{"compound": "ordered Al0.5Ga0.5Pt", "space_group": "No. 139", "method": "mBEEF", "density of states within about 0.2 eV of the Fermi level [states/eV per atom]": 0.352, "mean Fermi velocity [10⁵ m/s]": 9.555}
{"compound": "NbSe2", "space_group": "P63/mmc", "system": "on the lattice of CuSe2", "method": "SCAN+rVV10", "density of states within about 0.2 eV of the Fermi level [states/eV per atom]": 0.898}
{"compound": "Hf4N", "space_group": "No. 221", "method": "MVS", "density of states within about 0.2 eV of the Fermi level [states/eV per atom]": 0.802}
{"compound": "MnCoS2", "space_group": "No. 115", "method": "r2SCAN+SOC", "density of states within about 0.2 eV of the Fermi level [states/eV per atom]": 0.581}
{"compound": "TaPtRhZn", "space_group": "No. 119", "method": "DFT-LDA", "density of states within about 0.2 eV of the Fermi level [states/eV per atom]": 0.340, "mean Fermi velocity [10⁵ m/s]": 3.317}
{"compound": "D022 VNi3", "space_group": "I4/mmm", "method": "HSE06 hybrid DFT", "density of states within about 0.2 eV of the Fermi level [states/eV per atom]": 0.353, "mean Fermi velocity [10⁵ m/s]": 4.605}
{"compound": "hcp Hf", "system": "(10-10) biaxial strain, ε = +0.5%", "method": "r2SCAN meta-GGA", "density of states within about 0.2 eV of the Fermi level [states/eV per atom]": 0.674, "mean Fermi velocity [10⁵ m/s]": 4.555, "Drude plasma energy (mean over directions) [eV]": 4.248, "resistivity times mean free path, ρλ (mean over directions) [10⁻¹⁶ Ω m²]": 14.19, "energy relative to the unstrained cell [meV/atom]": 0.788, "mean in-plane stress, positive in tension [GPa]": 1.013}
{"compound": "In5P2Bi3", "space_group": "No. 119", "method": "AM05", "density of states within about 0.2 eV of the Fermi level [states/eV per atom]": 0.068}
{"compound": "Ir2CuGa", "space_group": "No. 225", "system": "using the Ir2CuAl cell parameters", "method": "r2SCAN+D3(BJ)", "density of states within about 0.2 eV of the Fermi level [states/eV per atom]": 0.887, "mean Fermi velocity [10⁵ m/s]": 4.139}
{"compound": "Y2S", "space_group": "P63mc", "system": "on the lattice of Sc2S", "method": "rMS-RPBEl", "density of states within about 0.2 eV of the Fermi level [states/eV per atom]": 0.572}
{"compound": "TiCu5", "space_group": "No. 216", "method": "r2SCAN meta-GGA", "density of states within about 0.2 eV of the Fermi level [states/eV per atom]": 0.670, "Drude plasma energy (mean over directions) [eV]": 3.711, "resistivity times mean free path, ρλ (mean over directions) [10⁻¹⁶ Ω m²]": 10.02}
{"compound": "CaAl3Au4", "space_group": "No. 123", "method": "BEEF-vdW", "density of states within about 0.2 eV of the Fermi level [states/eV per atom]": 0.369}